Simulation summary

| Compound | Symmetry | System | Functional | Remark | Result |
|---|---|---|---|---|---|
| monoclinic Ti₂SiGe | C2/m, No. 12 | (100)-oriented surface, 8.7 Å film | PET-MAD-S 1.6 (machine-learned potential) | - | surface energy per unit area 1.02 J m⁻² |
| MgZnSn2O6 | R3 | Sb substituting for Sn (site 2 of 2), 1 in 8 | GGA-PBE | - | theoretical maximum bandgap in the neighbourhood of the Fermi energy 1.594 eV; theoretical energy gap between occupied and unoccupied states 0.000 eV |
| cubic Ti₄NiPt₃Si₄ | P4̄3m, No. 215 | - | GGA-PBE | - | average electron effective mass 1.38 mₑ |
| orthorhombic SnGe | Pmma, No. 51 | (001)-oriented surface, 6.3 Å film, hydrogen-capped | r²SCAN | - | EA 4.29 eV |
| In4AlAsP4 | Cm | neutral Al-on-In antisite (site 3 of 4), 30-atom cell | r²SCAN | - | theoretical maximum bandgap in the neighbourhood of the Fermi energy 1.009 eV; theoretical energy gap between occupied and unoccupied states 1.009 eV |
| Hf4WC5 | R-3m | Zr substituting for Hf (site 1 of 2), 1 in 12 | r²SCAN | - | DOS near E_F (about ±0.4 eV) 0.166 states/eV per atom |
| YScInN₃ | - | film with its surfaces parallel to the (010) planes, about 7 Å thick (on the ordered crystal's own axes) | r²SCAN | - | ionization energy 3.99 eV |
| monoclinic Mg₂CdZnO₄ | C2/m, No. 12 | N on the O site (N_O) (next to 1 Cd, 3 Mg and 2 Zn), 25% N | r²SCAN | doubtful | net spin magnetic moment per cell 1 Bohr magnetons; largest on-site spin moment 0.533 Bohr magnetons |
| monoclinic ZrSnS₂Se₂ | Cm, No. 8 | two-dimensional (2D) nanosheet, 1 layer | LDA | doubtful | work function φ 6.27 eV |
| Ga2Al3P2As3 | R3m | (11-20) surface, 7.9 Å film | PET-OMAD-S+D3(BJ) (machine-learned potential) | - | surface energy per unit area 1.07 J m⁻² |
| rhombohedral MgZnHf₂O₆ | R3, No. 146 | neutral Hf vacancy defect (Vac_Hf) (site 2 of 2), 40-atom cell | GGA-PBE | - | mean outward NN displacement Δr around the defect -0.021 angstrom; largest atomic shift in the host crystal 2.963 angstrom |
| CuO | F-43m | N substituting for O, 25% N | revPBE | - | DOS near E_F (about ±0.4 eV) 0.790 states/eV per atom |